Calculated properties

We ran RPBE on r2SCAN geometries on vacancy-mediated sodium diffusion in ditungsten carbide (W₂C) [P3̄1m, no. 162] (substituting for W, as a complex with a vacant W site) (remark: the same calculation in r2SCAN missed its lab check) and found that its activation energy of diffusion at a fixed vacancy concentration is 3.12 eV.
We ran r2SCAN on Pd migration by the vacancy mechanism in Ti2AlC [P63/mmc] (on Al's site, paired with a vacancy of Al) (remark: this method missed its lab check) and found that its activation energy of diffusion at a fixed vacancy concentration is 0.72 eV.